Calculated properties

We ran DFT-PBEsol on Ba2SrRuSe6 (I4/m) and found that its net moment is 0.1 μB per atom.
When V2CdCl6 (C2/m) is calculated with HISS (remark: not the ground state), the net moment is 0.7 μB per atom.
We ran r2SCAN+D3(BJ)+SOC on 1T-vanadium(IV) telluride (P-3m1) (-1.5% biaxial strain in the (0001) plane) and found that its net moment is 0.4 μB per atom.
We ran hybrid DFT (HSE06) on IrNi2MgB (P4/mmm) (on the lattice of IrNi2InB) and found that its net moment is 0.0 μB per atom.
When CrCo4 (I4/m) is calculated with PBEsol+SOC (remark: doubtful), the net moment is 0.8 μB per atom.
When MgFePt2 (P4/mmm) (+0.5% biaxial strain in the (001) plane) is calculated with DFT-PBEsol, the net moment is 0.9 μB per atom.
We ran optB88-vdW on PtCo4Pd (P2/m) (on the lattice of MnCo4Pd) and found that its net moment is 1.2 μB per atom.
We ran SCAN on VFeCoGa (F-43m) (+0.8% biaxial strain in the (001) plane) (remark: doubtful) and found that its net moment is 0.3 μB per atom.
When BaNiBiO6 (P312) is calculated with TM, the net moment is 0.1 μB per atom.
When In2MnSnS4 (I-42m) is calculated with DFT-PBEsol, the net moment is 0.0 μB per atom.
When Y2Mn2CoNiGe4 (C222) is calculated with DFT (r2SCAN), the net moment is 0.8 μB per atom.
When ordered VS0.5Se0.5Te (P3m1) is calculated with DFT (LDA), the net moment is 0.1 μB per atom.